At the r2SCAN+rVV10 level, a surface O atom (bonded to 3 Al; accepting an H bond from O; 2.9 Å below the adsorbate-free surface's top heavy atom) beside reacted MeSO3H (split into CH3O3S (on Al) and H (on O)) on OH-terminated amorphous Al2O3 (7.2 OH nm⁻²) (coverage = 0.90/nm2) (remark: one small patch, and a learned potential made the glass; the surface is metastable, as it has a lower form; other products may be lower) shows a shortest bond length O-Al of 1.81 Å, a longest bond length O-Al of 1.90 Å and a hydrogen-bond length from H to its acceptor (accepted from O) of 1.58 Å.